We ran r2SCAN on an In atom (neighbours O at 2.05, 2.07, 2.10, 2.17 and 2.35 Å; nearest metal Zn at 2.91 Å; 4.66 Å from the defect) at interstitial H (charge 0; as H on metal; nearest metals Zn at 1.7 Å, Ga at 2.0 Å, Zn at 3.3 Å, Zn at 3.7 Å and In at 3.7 Å) in amorphous InGaZnO4 of low density (4.75 g/cm³) (remark: a learned potential made the glass; the structure isn't a minimum in HSE06; this form is never the stable one in HSE06) and found that its net s spin on the atom (in its PAW sphere) is -0.002 electrons, its net p spin on the atom (in its PAW sphere) is -0.002 electrons and its net d spin on the atom (in its PAW sphere) is 0.002 electrons.